DFT results

Within PBEsol on r²SCAN geometries, Ta diffusion by exchange with a vacancy in cubic zirconium carbide [Fm-3m, cubic] (on Zr's site, paired with a vacancy of Zr, rich limits set by the pure elements or spontaneous vacancies, ignoring other compounds) (remark: the same calculation in r2SCAN missed its lab check; a lower path may be missing; diffusion in real samples may be far faster) is found to have an activation energy of diffusion with equilibrium vacancies (Zr-rich) of 12.83 eV and an activation energy of diffusion with equilibrium vacancies (C-rich) of 11.86 eV.

Li diffusion by exchange with a vacancy in hexagonal niobium disilicide [P6222, hexagonal] (on Si's site, paired with a vacancy of Si, rich limits set by the pure elements or spontaneous vacancies, ignoring other compounds) was studied in RPBE on r²SCAN geometries (remark: the same calculation in r2SCAN missed its lab check; diffusion in real samples may be far faster), where its activation energy of diffusion with equilibrium vacancies (Nb-rich) equals 2.19 eV and its activation energy of diffusion with equilibrium vacancies (Si-rich) equals 2.98 eV.

Rh diffusion by exchange with a vacancy in hexagonal AlTa2C [P63/mmc, hexagonal] (on Al's site, paired with a vacancy of Al) was studied in r2SCAN (remark: this method missed its lab check; diffusion in real samples may be far faster), where its activation energy of diffusion with equilibrium vacancies (against bulk Al) equals 3.91 eV.

Within PBEsol on r²SCAN geometries, Re diffusion by exchange with a vacancy in orthorhombic dinickel silicide [Pnma, orthorhombic] (on Ni's site, paired with a vacancy of Ni, axes b < a < c, rich limits set by the pure elements or spontaneous vacancies, ignoring other compounds) (remark: the same calculation in r2SCAN missed its lab check; diffusion in real samples may be far faster) is found to have an activation energy of diffusion with equilibrium vacancies (Ni-rich) of 2.91 eV and an activation energy of diffusion with equilibrium vacancies (Si-rich) of 1.97 eV.

Within PBEsol on r²SCAN geometries, Au diffusion by exchange with a vacancy in hexagonal rhenium [P63/mmc, hexagonal] (on Re's site, paired with a vacancy of Re) (remark: the same calculation in r2SCAN missed its lab check on differences between solutes) is found to have an activation energy of diffusion with equilibrium vacancies of 5.15 eV and an activation energy of diffusion at a fixed vacancy concentration of 1.66 eV.

Cd diffusion by exchange with a vacancy in trigonal tantalum hemicarbide [P-3m1, trigonal] (on Ta's site, paired with a vacancy of Ta, rich limits set by the pure elements or spontaneous vacancies, ignoring other compounds) was studied in RPBE on r²SCAN geometries (remark: the same calculation in r2SCAN missed its lab check; diffusion in real samples may be far faster), where its activation energy of diffusion with equilibrium vacancies (Ta-rich) equals 7.90 eV and its activation energy of diffusion with equilibrium vacancies (C-rich) equals 6.91 eV.

Ca diffusion by exchange with a vacancy in hexagonal vanadium aluminum carbide [P63/mmc, hexagonal] (on Al's site, paired with a vacancy of Al) was studied in r2SCAN (remark: this method missed its lab check; an upper bound; diffusion in real samples may be far faster), where its activation energy of diffusion with equilibrium vacancies (against bulk Al) equals 3.59 eV.

Within RPBE on r²SCAN geometries, Ir migration by the vacancy mechanism in ZrSi2 [Cmcm] (on Zr's site, paired with a vacancy of Zr, axes c < a < b, rich limits set by the pure elements or spontaneous vacancies, ignoring other compounds) (remark: the same calculation in r2SCAN missed its lab check; an upper bound; diffusion in real samples may be far faster) is found to have an activation energy of diffusion with equilibrium vacancies (Zr-rich) of 6.43 eV and an activation energy of diffusion with equilibrium vacancies (Si-rich) of 4.77 eV.

Pd diffusion by exchange with a vacancy in tetragonal Al3Ru2 [I4/mmm, tetragonal] (starting from Pd on Al's site and a vacancy of Al, whose lowest pair has Pd moved to Ru's site, rich limits set by the pure elements or spontaneous vacancies, ignoring other compounds) was studied in r2SCAN (remark: this method missed its lab check; an upper bound; diffusion in real samples may be far faster), where its activation energy of diffusion with equilibrium vacancies (Ru-rich) equals 2.86 eV and its activation energy of diffusion with equilibrium vacancies (Al-rich) equals 4.14 eV.

Ga diffusion by exchange with a vacancy in trigonal ditungsten carbide [P-31m, trigonal] (on W's site, paired with a vacancy of W, rich limits set by the pure elements or spontaneous vacancies, ignoring other compounds) was studied in optB86b-vdW on r²SCAN geometries (remark: the same calculation in r2SCAN missed its lab check; diffusion in real samples may be far faster), where its activation energy of diffusion with equilibrium vacancies (W-rich) equals 4.07 eV and its activation energy of diffusion with equilibrium vacancies (C-rich) equals 3.99 eV.

Sc diffusion by exchange with a vacancy in hexagonal titanium silicon carbide [P63/mmc, hexagonal] (on Si's site, paired with a vacancy of Si) was studied in optB86b-vdW on r²SCAN geometries (remark: the same calculation in r2SCAN missed its lab check; diffusion in real samples may be far faster), where its activation energy of diffusion with equilibrium vacancies (against bulk Si) equals 3.29 eV.

Be migration by the vacancy mechanism in NiAl [Pm-3m] (on Al's site, paired with a vacancy of Al, rich limits set by the pure elements or spontaneous vacancies, ignoring other compounds) was studied in optB86b-vdW on r²SCAN geometries (remark: the same calculation in r2SCAN missed its lab check; an upper bound; diffusion in real samples may be far faster), where its activation energy of diffusion with equilibrium vacancies (Ni-rich) equals 2.66 eV and its activation energy of diffusion with equilibrium vacancies (Al-rich) equals 3.72 eV.

Within PBEsol on r²SCAN geometries, Au diffusion by exchange with a vacancy in orthorhombic titanium monosilicide [Pnma, orthorhombic] (on Si's site, paired with a vacancy of Si, axes b < c < a, rich limits set by the pure elements or spontaneous vacancies, ignoring other compounds) (remark: the same calculation in r2SCAN missed its lab check; diffusion in real samples may be far faster) is found to have an activation energy of diffusion with equilibrium vacancies (Ti-rich) of 4.24 eV and an activation energy of diffusion with equilibrium vacancies (Si-rich) of 5.95 eV.

Within r2SCAN, vanadium diffusion by exchange with a vacancy in cubic AlSc [Pm-3m, cubic] (on Sc's site, paired with a vacancy of Sc, rich limits set by the pure elements or spontaneous vacancies, ignoring other compounds) (remark: this method missed its lab check; the whole cell distorts, so it may depend on the cell's size; an upper bound; diffusion in real samples may be far faster) is found to have an activation energy of diffusion with equilibrium vacancies (Sc-rich) of 2.63 eV and an activation energy of diffusion with equilibrium vacancies (Al-rich) of 1.64 eV.

Sn diffusion by exchange with a vacancy in hexagonal vanadium nitride [P-6m2, hexagonal] (on V's site, paired with a vacancy of V, rich limits set by the pure elements or spontaneous vacancies, ignoring other compounds) was studied in optB86b-vdW on r²SCAN geometries (remark: the same calculation in r2SCAN missed its lab check; a structure wasn't relaxed in its final electronic state; diffusion in real samples may be far faster), where its activation energy of diffusion with equilibrium vacancies (V-rich) equals 6.76 eV and its activation energy of diffusion with equilibrium vacancies (N-rich) equals 4.02 eV.

Hf diffusion by exchange with a vacancy in cubic platinum dialuminide [Fm-3m, cubic] (on Al's site, paired with a vacancy of Al, rich limits set by the pure elements or spontaneous vacancies, ignoring other compounds) was studied in optB86b-vdW on r²SCAN geometries (remark: the same calculation in r2SCAN missed its lab check; diffusion in real samples may be far faster), where its activation energy of diffusion with equilibrium vacancies (Pt-rich) equals 1.81 eV and its activation energy of diffusion with equilibrium vacancies (Al-rich) equals 3.14 eV.

Within r2SCAN, Os migration by the vacancy mechanism in MoP [P-6m2] (on P's site, paired with a vacancy of P, rich limits set by the pure elements or spontaneous vacancies, ignoring other compounds) (remark: this method missed its lab check; an upper bound; diffusion in real samples may be far faster) is found to have an activation energy of diffusion with equilibrium vacancies (Mo-rich) of 3.07 eV and an activation energy of diffusion with equilibrium vacancies (P-rich) of 4.49 eV.

Mn migration by the vacancy mechanism in Nb4N3 [I4/mmm] (on Nb's site, paired with a vacancy of Nb, rich limits set by the pure elements or spontaneous vacancies, ignoring other compounds) was studied in RPBE on r²SCAN geometries (remark: the same calculation in r2SCAN missed its lab check; diffusion in real samples may be far faster), where its activation energy of diffusion with equilibrium vacancies (Nb-rich) equals 4.41 eV and its activation energy of diffusion with equilibrium vacancies (N-rich) equals 3.04 eV.

Mo diffusion by exchange with a vacancy in cubic rhodium aluminide [Pm-3m, cubic] (on Al's site, paired with a vacancy of Al, rich limits set by the pure elements or spontaneous vacancies, ignoring other compounds) was studied in PBEsol on r²SCAN geometries (remark: the same calculation in r2SCAN missed its lab check; diffusion in real samples may be far faster), where its activation energy of diffusion with equilibrium vacancies (Rh-rich) equals 3.03 eV and its activation energy of diffusion with equilibrium vacancies (Al-rich) equals 4.96 eV.

Within r2SCAN, Ca migration by the vacancy mechanism in Mo3Si [Pm-3n] (on Mo's site, paired with a vacancy of Mo, rich limits set by the pure elements or spontaneous vacancies, ignoring other compounds) (remark: this method missed its lab check; diffusion in real samples may be far faster) is found to have an activation energy of diffusion with equilibrium vacancies (Mo-rich) of 4.86 eV and an activation energy of diffusion with equilibrium vacancies (Si-rich) of 4.42 eV.

Ge diffusion by exchange with a vacancy in cubic ruthenium monosilicide [Pm-3m, cubic] (on Si's site, paired with a vacancy of Si, rich limits set by the pure elements or spontaneous vacancies, ignoring other compounds) was studied in PBEsol on r²SCAN geometries (remark: the same calculation in r2SCAN missed its lab check; diffusion in real samples may be far faster), where its activation energy of diffusion with equilibrium vacancies (Ru-rich) equals 1.90 eV and its activation energy of diffusion with equilibrium vacancies (Si-rich) equals 2.82 eV.

Fe diffusion by exchange with a vacancy in hexagonal tantalum nitride [P-6m2, hexagonal] (on N's site, paired with a vacancy of N, rich limits set by the pure elements or spontaneous vacancies, ignoring other compounds) was studied in r2SCAN (remark: this method missed its lab check; may not be converged with the cell's size; a lower path may be missing; diffusion in real samples may be far faster), where its activation energy of diffusion with equilibrium vacancies (Ta-rich) equals 4.23 eV and its activation energy of diffusion with equilibrium vacancies (N-rich) equals 6.88 eV.

Fe migration by the vacancy mechanism in Ti2CN [I41/amd] (an ordered alloy, on Ti's site, paired with a vacancy of Ti) was studied in r2SCAN (remark: this method missed its lab check; diffusion in real samples may be far faster), where its activation energy of diffusion with equilibrium vacancies (against bulk Ti) equals 9.39 eV.

Within RPBE on r²SCAN geometries, Pt migration by the vacancy mechanism in HfB2 [P6/mmm] (on Hf's site, paired with a vacancy of Hf, rich limits set by the pure elements or spontaneous vacancies, ignoring other compounds) (remark: the same calculation in r2SCAN missed its lab check; may not be converged with the cell's size; an upper bound; diffusion in real samples may be far faster) is found to have an activation energy of diffusion with equilibrium vacancies (Hf-rich) of 8.52 eV and an activation energy of diffusion with equilibrium vacancies (B-rich) of 5.58 eV.

Within RPBE on r²SCAN geometries, Sc diffusion by exchange with a vacancy in hexagonal hafnium [P63/mmc, hexagonal] (on Hf's site, paired with a vacancy of Hf) (remark: the same calculation in r2SCAN missed its lab check on differences between solutes) is found to have an activation energy of diffusion with equilibrium vacancies of 3.23 eV and an activation energy of diffusion at a fixed vacancy concentration of 0.99 eV.

Rh diffusion by exchange with a vacancy in cubic titanium nitride [Fm-3m, cubic] (on Ti's site, paired with a vacancy of Ti, rich limits set by the pure elements or spontaneous vacancies, ignoring other compounds) was studied in PBEsol on r²SCAN geometries (remark: the same calculation in r2SCAN missed its lab check; diffusion in real samples may be far faster), where its activation energy of diffusion with equilibrium vacancies (Ti-rich) equals 5.20 eV and its activation energy of diffusion with equilibrium vacancies (N-rich) equals 2.66 eV.

Nb diffusion by exchange with a vacancy in tetragonal tungsten disilicide [I4/mmm, tetragonal] (on W's site, paired with a vacancy of W, rich limits set by the pure elements or spontaneous vacancies, ignoring other compounds) was studied in optB86b-vdW on r²SCAN geometries (remark: the same calculation in r2SCAN missed its lab check; may not be converged with the cell's size; a structure wasn't relaxed in its final electronic state; an upper bound; diffusion in real samples may be far faster), where its activation energy of diffusion with equilibrium vacancies (W-rich) equals 9.49 eV and its activation energy of diffusion with equilibrium vacancies (Si-rich) equals 8.56 eV.